[rev-vdW-DF2] uncoated NiAl(110) substrate, ordered monolayer of the sulfonic acid C4H10O3S (R-SO3H → RSO3* + ½ H2, R = butyl), 3.46 molecules per square nanometre, with 2 in the computational cell (remark: this kind of calculation missed its lab check; such tilts were far too large): average inclination of the tails to the substrate normal = 43.5 °
[rev-vdW-DF2] adsorbate-free hexagonal-phase La2O3(0001), ordered monolayer of the amine C4H11N (R-NH2 → RNH2*, R = butyl), 2.99 molecules per square nanometre, with 2 in the computational cell (remark: this kind of calculation missed its lab check; such tilts were far too large): average inclination of the tails to the substrate normal = 73.5 °
[rev-vdW-DF2] clean tantalum (110) surface, ordered monolayer of the alcohol C8H18O (R-OH → RO* + ½ H2, R = octyl), 3.72 molecules per square nanometre, with 2 in the computational cell (remark: this kind of calculation missed its lab check; such tilts were far too large): average inclination of the tails to the substrate normal = 49.5 °
[rev-vdW-DF2] uncoated RuAl(110) substrate, ordered monolayer of the amine C6H7N (R-NH2 → RNH2*, R = phenyl), 3.99 molecules per square nanometre, with 2 in the computational cell (remark: this kind of calculation missed its lab check; r2SCAN+rVV10's magnetism here may be an artefact; such tilts were far too large): average inclination of the tails to the substrate normal = 62 °
[rev-vdW-DF2] uncoated AlN(10-10) substrate, ordered monolayer of the thiol C11H25NS (R-SH → RS* + H*, R = 11-aminoundecyl, H* on a surface anion), 2.59 molecules per square nanometre, with 2 in the computational cell (remark: this kind of calculation missed its lab check; such tilts were far too large): average inclination of the tails to the substrate normal = 62.5 °
[rev-vdW-DF2] bare TiN(100), ordered monolayer of the phosphonic acid C11H23O3P (R-PO(OH)2 → RPO3H* + ½ H2, R = undec-10-enyl), 4.48 molecules per nm², 2 per cell (remark: this kind of calculation missed its lab check; such tilts were far too large): average inclination of the tails to the substrate normal = 42.5 °